Task: estimate the r²SCAN+U result for orthorhombic MnVSb2O8 [Cmmm].
Answer: avg. spin mag. moment per Mn (own + induced) 4 μ_B and avg. spin mag. moment per V (own + induced) 2 μ_B

Task: estimate the r²SCAN result for WMo3 [Cmmm].
Answer: mean W Bader volume 16.4 Å3 and mean Mo Bader volume 15.5 Å3

Q: What does r²SCAN+U give for CoPdPt2O6 [Cmmm]?
A: The ΔEf is -0.89 eV/atom.

Q: What does r²SCAN+U give for VO2 [C2/m]?
A: The electron effective mass m* is 2.90 m_0.